Computed values

| Compound | Symmetry | Theory | Electron effective mass m* (in-plane) [m_e] | Electron DOS effective mass [m_e] | 300 K effective density of conduction-band states N_C [cm^-3] | Energy offset of the next same-spin conduction band [eV] | Valence-band hole effective mass [m_e] | Effective mass of holes within the layers [m_e] |
|---|---|---|---|---|---|---|---|---|
| triclinic Mn(SO₄)₂ | P-1 | r2SCAN+U+rVV10 | 3.2 | 6.7 | 4.3e+20 | 0.21 | 5.6 | 5.3 |